Within GGA-PBEsol, Ag4LiF5 [R-3m] (remark: doubtful) is found to have a DOS near EF (about ±0.2 eV) of 0.066 states/eV per atom. W3Ta [P2/m, No. 10] was studied in WC, where its DOS near EF (about ±0.2 eV) equals 0.358 states/eV per atom and its ⟨vF⟩ equals 7.549 10⁵ m/s. Cu2AuCl3 [P-3m1, No. 164] was studied in GGA-PBE (remark: doubtful), where its DOS near EF (about ±0.2 eV) equals 0.335 states/eV per atom. Within GGA-PBE, TiTaSi2 [R-3m, No. 166] is found to have a DOS near EF (about ±0.2 eV) of 0.597 states/eV per atom and a ⟨vF⟩ of 4.095 10⁵ m/s. Within GGA-PBE, TaMoSiN [R3m, No. 160] (under 1.5 GPa pressure) is found to have a DOS near EF (about ±0.2 eV) of 0.518 states/eV per atom and a ⟨vF⟩ of 3.802 10⁵ m/s. Within PW91, TiW [Cmmm, No. 65] is found to have a DOS near EF (about ±0.2 eV) of 1.411 states/eV per atom and a ⟨vF⟩ of 4.015 10⁵ m/s. Within PW91, Fe4Co3Ni [P4/mmm] is found to have a DOS near EF (about ±0.2 eV) of 1.045 states/eV per atom, a DOS spin polarization near EF of -71.76 % and a largest atomic spin magnetic moment of 2.760 μB. Hf4CN2 [I4/mmm, No. 139] (lattice fixed to that of Nb4CN2) was studied in GGA-PBE, where its DOS near EF (about ±0.2 eV) equals 0.473 states/eV per atom. Ti5Nb [Pmmm, No. 47] (under biaxial strain of -2.4% in the (010) plane) was studied in LDA (VWN), where its DOS near EF (about ±0.2 eV) equals 1.713 states/eV per atom. Within GGA-PBEsol, TiVCSn [P3m1, No. 156] (lattice fixed to that of GaVCSn) is found to have a DOS near EF (about ±0.2 eV) of 0.913 states/eV per atom and a ⟨vF⟩ of 1.880 10⁵ m/s. Within TPSS, HfTi2N3 [I4/mmm, No. 139] is found to have a DOS near EF (about ±0.2 eV) of 0.359 states/eV per atom. Sn3Si5 [R3m] (+2.4% biaxial strain in the (0001) plane, other dimensions held) was studied in LDA, where its DOS near EF (about ±0.2 eV) equals 0.034 states/eV per atom and its mean in-plane normal stress in the tension-positive convention equals 3.703 GPa. Within GGA-PBE, AlCu [P-6m2, No. 187] is found to have a DOS near EF (about ±0.2 eV) of 0.244 states/eV per atom and a ⟨vF⟩ of 8.372 10⁵ m/s. CoPt [Pm-3m, No. 221] was studied in r²SCAN, where its DOS near EF (about ±0.2 eV) equals 0.789 states/eV per atom, its ⟨vF⟩ equals 4.637 10⁵ m/s, its DOS spin polarization near EF equals -79.25 % and its largest atomic spin magnetic moment equals 2.184 μB. Measurements on CoPt (CuAuI type, P4/mmm) find an ordered moment of 1.6 μB (for Co, ordered). Nb3Mo3PtAl [Pmm2, No. 25] (uniaxially strained by -3% along [100], zero transverse strain) was studied in rSCAN, where its DOS near EF (about ±0.2 eV) equals 1.047 states/eV per atom. Ni2AuAlSb2 [R3m, No. 160] (under biaxial strain of -1.2% in the (0001) plane) was studied in GGA-PBEsol, where its DOS near EF (about ±0.2 eV) equals 0.395 states/eV per atom, its E_strained − E_unstrained equals 1.985 meV/atom and its mean in-plane normal stress in the tension-positive convention equals -1.698 GPa. Within r²SCAN, hcp La [P6_3/mmc, No. 194] is found to have a DOS near EF (about ±0.2 eV) of 1.811 states/eV per atom. Within GGA-PBEsol, L10 MnPd (remark: not the ground state; doubtful) is found to have a DOS near EF (about ±0.2 eV) of 0.421 states/eV per atom. Ni6AlGe [P4/mmm] (+2.4% shear strain between [001] and [110]) was studied in GGA-PBE, where its DOS near EF (about ±0.2 eV) equals 0.828 states/eV per atom, its DOS spin polarization near EF equals -39.21 %, its largest atomic spin magnetic moment equals 0.189 μB, its E_strained − E_unstrained equals 2.335 meV/atom and its tangential stress equals 2.758 GPa. Cd2Bi2Te5 [P-3m1, No. 164] was studied in LDA (VWN) (remark: doubtful), where its DOS near EF (about ±0.2 eV) equals 0.090 states/eV per atom. LiAg2Ga [Fm-3m, No. 225] was studied in PBEsol+D3(BJ), where its DOS near EF (about ±0.2 eV) equals 0.281 states/eV per atom and its ⟨vF⟩ equals 11.81 10⁵ m/s. A15 Mo3Al was studied in GGA-PBE, where its DOS near EF (about ±0.2 eV) equals 0.445 states/eV per atom. Fe3GaN [Pm-3m, No. 221] was studied in GGA-PBEsol, where its DOS near EF (about ±0.2 eV) equals 1.070 states/eV per atom, its directionally averaged bare plasma frequency equals 3.751 eV and its (ρλ)_avg over directions equals 9.365 10⁻¹⁶ Ω m². HfZr [P-6m2, No. 187] (+2% biaxial strain in (0001), no Poisson relaxation) was studied in GGA-PBE, where its DOS near EF (about ±0.2 eV) equals 0.894 states/eV per atom and its ⟨vF⟩ equals 3.150 10⁵ m/s.